a two-dimensional GeSe monolayer with the SnS-type lattice (at +4% strain along the armchair axis with the other axis held, in a form with the cell's two metals shifted opposite ways, on the polar form's lattice) was studied in r2SCAN (remark: not checked against measurements), where its relative energy E_rel with the polar configuration as reference equals 232.73 meV per 4-atom cell.